Compound; Space group; System; Functional; Formation energy [eV]
triclinic Gd3CuO6; P-1; neutral O vacancy defect, at the O-rich extreme; r2SCAN; 2.11
cubic V3(PO4)2; P4332; neutral vanadium vacancy defect, at the V-rich extreme; r2SCAN+U; 2.18
monoclinic Li4HfTiO6; C2; neutral O vacancy defect, at the O-rich extreme; r2SCAN+U; 6.64
orthorhombic InHf3N5; Cmcm; neutral N vacancy defect, at the N-rich extreme; r2SCAN; 2.02
hexagonal Mg3Mo4N8; P63/mmc; neutral N vacancy defect, at the N-rich extreme; r2SCAN; 1.11
Ba5BeB2N6; P4/mmm; neutral Ba vacancy, Ba-rich; r2SCAN+rVV10; 3.76
tetragonal Cu8WMo3Te16; P-4m2; neutral Cu vacancy defect, at the Cu-rich extreme; r2SCAN+rVV10; 1.05
monoclinic CaCdTe2O8; P2/c; neutral O vacancy defect, at the O-rich extreme; r2SCAN; 1.94
hexagonal CsScSe2; P63/mmc; neutral Se vacancy defect, at the Se-rich extreme; r2SCAN+rVV10; 4.41
MnSb2O4; P42/mbc; neutral O vacancy, O-rich; r2SCAN+U; 3.95
rhombohedral ordered Mg0.5Hg0.5Te; R3m; neutral Hg vacancy defect, at the Hg-rich extreme; r2SCAN+rVV10; 1.83
tetragonal Be2GeSiN4; I-4; neutral Si vacancy defect, at the Si-rich extreme; r2SCAN; 9.99